Computed values

Formula & System & Functional & Remark & log10 θ_mol,eq (fractional, non-reactive) at 250 °C \\
\hline
methylated amorphous SiO2 as a model for SiOCH, with 2.8 Si–CH3 nm⁻² and 1.4 OH nm⁻² & tricarbonyl(1,3-cyclohexadiene)ruthenium adsorbed on a full inhibitor layer of bis(dimethylamino)dimethylsilane (bound by SiMe2(NMe2)2 + H* → SiC4H12N* + C2H7N; 0.7 per nm²), 1.45 nm² periodic slab, gas held at 10 Pa & transition-state theory on rev-vdW-DF2//r2SCAN+rVV10 & not checked against measurements; one patch of a glass that a learned potential made; the slab may have a lower form; with estimated vibrations & -9.7 \\